mBEEF run on Rb4Li4Te3Se (space group I4mm) finished: computed band gap = 3.13 eV
PET-OMat-S (machine-learned potential) run on Ru5Al intermetallic (space group P-62m) finished: volume = 13.8 Å³/atom
r2SCAN run on anatase O2Ti, uniaxially strained by +1% along [110] finished: mean transverse strain = -0.414 %
HSE06+D3(BJ) run on AgAuBr3Cl (space group Cc) finished: hole mass (harmonic mean over directions) = 0.834 m_e, energy of mixing from AgAuCl4 and AgAuBr4 in the C2/c structure = 2.505 meV/atom
LDA run on VSn intermetallic (space group R-3m) finished: computed band gap = 0.00 eV
LDA run on Zr3MoCu2 intermetallic (space group P4/mmm) finished: density of states within about 0.2 eV of the Fermi level = 1.112 states/eV per atom
r2SCAN+D3(BJ) run on SbSe2Y3 (space group Immm) finished: energy of formation = -1.86 eV/atom
PBEsol run on rubidium lithium lead oxide (Rb2Li2PbO4) (space group C2/m) finished: transverse speed of sound in a polycrystal = 2.343 km/s, elastic Debye temperature = 320.1 K